First-principles data

RPBE on rescaled r2SCAN geometries predicts that a free-standing 0.55 nm diameter [100] nanowire of PtAl (P213) (8 atoms per repeat, as Al4Pt4) (remark: not checked against measurements; partly reconstructed from the ideal cut) has an energy ΔE above the bulk crystalline phase (T = 0 K) of 0.902 eV atom⁻¹ and an excess energy per unit nominal surface area at 0 K of 1.33 J m⁻². PBEsol on rescaled r2SCAN geometries gives a freestanding 1.14 nm (110) film of cubic nickel disilicide (Fm3̄m, No. 225) (thickness of 6 atomic planes) (remark: not checked against measurements) an energy ΔE above the bulk crystalline phase (T = 0 K) of 0.188 eV atom⁻¹ and an excess energy per unit nominal surface area at 0 K of 1.32 J m⁻². r2SCAN on rescaled PBEsol geometries gives a freestanding 0.2 nm (111) film of cubic cobalt (Fm3̄m, No. 225) (1-atom-thick layer) (remark: not checked against measurements) an energy ΔE above the bulk crystalline phase (T = 0 K) of 1.660 eV atom⁻¹ and an excess energy per unit nominal surface area at 0 K of 2.49 J m⁻². RPBE on rescaled r2SCAN geometries predicts that an unsupported nanowire of diameter 0.76 nm with its axis along [0001], made of hexagonal molybdenum phosphide (P6̄m2, No. 187) (10-atom Mo₅P₅ repeat unit) (remark: not checked against measurements) has an energy ΔE above the bulk crystalline phase (T = 0 K) of 0.820 eV atom⁻¹ and an excess energy per unit nominal surface area at 0 K of 1.71 J m⁻². RPBE on rescaled r2SCAN geometries gives a freestanding 0.75 nm (110) film of cubic titanium mononitride (Fm3̄m, No. 225) (thickness of 5 atomic planes) (remark: not checked against measurements) an energy ΔE above the bulk crystalline phase (T = 0 K) of 0.389 eV atom⁻¹ and an excess energy per unit nominal surface area at 0 K of 2.41 J m⁻². RPBE on rescaled r2SCAN geometries predicts that a free-standing 0.64 nm diameter [0001] nanowire of Os (P63/mmc) (10 atoms per repeat) (remark: not checked against measurements) has an energy ΔE above the bulk crystalline phase (T = 0 K) of 1.993 eV atom⁻¹ and an excess energy per unit nominal surface area at 0 K of 3.60 J m⁻². RPBE on rescaled r2SCAN geometries gives an unsupported nanowire of diameter 0.56 nm with its axis along [010], made of orthorhombic titanium monosilicide (Pnma, No. 62) (6-atom Ti₃Si₃ repeat unit) (remark: not checked against measurements) an energy ΔE above the bulk crystalline phase (T = 0 K) of 1.328 eV atom⁻¹ and an excess energy per unit nominal surface area at 0 K of 1.97 J m⁻². r2SCAN meta-GGA predicts that a freestanding 1.75 nm (100) film of cubic cobalt monosilicide (P2₁3, No. 198) (32 atomic layers thick, both Co/Si surface layers 1.32 Å above the subsurface Co/Si layer as cut) (remark: not checked against measurements; magnetic here, unlike the bulk, perhaps spuriously) has an energy ΔE above the bulk crystalline phase (T = 0 K) of 0.195 eV atom⁻¹ and an excess energy per unit nominal surface area at 0 K of 2.60 J m⁻². RPBE on rescaled r2SCAN geometries gives an unsupported nanowire of diameter 0.81 nm with its axis along [100], made of cubic ruthenium monosilicide (Pm3̄m, No. 221) (12-atom Ru₆Si₆ repeat unit) (remark: not checked against measurements) an energy ΔE above the bulk crystalline phase (T = 0 K) of 0.768 eV atom⁻¹ and an excess energy per unit nominal surface area at 0 K of 1.96 J m⁻². RPBE on rescaled r2SCAN geometries gives an unsupported nanowire of diameter 0.94 nm with its axis along [21̄1̄0], made of hexagonal ruthenium metal (P6₃/mmc, No. 194) (14 atoms per period) (remark: not checked against measurements) an energy ΔE above the bulk crystalline phase (T = 0 K) of 1.023 eV atom⁻¹ and an excess energy per unit nominal surface area at 0 K of 2.80 J m⁻². PBEsol on rescaled r2SCAN geometries gives a freestanding 0.17 nm (010) film of orthorhombic nickel monosilicide (Pnma, No. 62) (1-atom-thick layer) (remark: not checked against measurements; as cut, the layer is separate chains rather than a bonded sheet; partly reconstructed from the ideal cut) an energy ΔE above the bulk crystalline phase (T = 0 K) of 2.020 eV atom⁻¹ and an excess energy per unit nominal surface area at 0 K of 2.28 J m⁻². RPBE on rescaled r2SCAN geometries predicts that a freestanding 0.72 nm (100) film of cubic copper (Fm3̄m, No. 225) (thickness of 4 atomic planes) (remark: not checked against measurements) has an energy ΔE above the bulk crystalline phase (T = 0 K) of 0.260 eV atom⁻¹ and an excess energy per unit nominal surface area at 0 K of 1.23 J m⁻². RPBE on rescaled r2SCAN geometries predicts that a free-standing 0.56 nm thick (100) film of PtSi (Pnma) (8 atomic layers, both faces Si-terminated and cut 0.96 Å above the next Pt layer) (remark: not checked against measurements) has an energy ΔE above the bulk crystalline phase (T = 0 K) of 0.427 eV atom⁻¹ and an excess energy per unit nominal surface area at 0 K of 1.24 J m⁻². PBEsol on rescaled r2SCAN geometries predicts that an unsupported nanowire of diameter 0.43 nm with its axis along [110], made of tetragonal niobium arsenide (I4₁md, No. 109) (4-atom Nb₂As₂ repeat unit) (remark: not checked against measurements) has an energy ΔE above the bulk crystalline phase (T = 0 K) of 1.956 eV atom⁻¹ and an excess energy per unit nominal surface area at 0 K of 1.93 J m⁻². r2SCAN on rescaled PBEsol geometries predicts that a freestanding 0.39 nm (100) film of cubic platinum (Fm3̄m, No. 225) (thickness of 2 atomic planes) (remark: not checked against measurements) has an energy ΔE above the bulk crystalline phase (T = 0 K) of 1.006 eV atom⁻¹ and an excess energy per unit nominal surface area at 0 K of 2.07 J m⁻². RPBE on rescaled r2SCAN geometries predicts that an unsupported nanowire of diameter 1.33 nm with its axis along [110], made of cubic tantalum metal (Im3̄m, No. 229) (36 atoms per period) (remark: not checked against measurements) has an energy ΔE above the bulk crystalline phase (T = 0 K) of 0.854 eV atom⁻¹ and an excess energy per unit nominal surface area at 0 K of 2.47 J m⁻².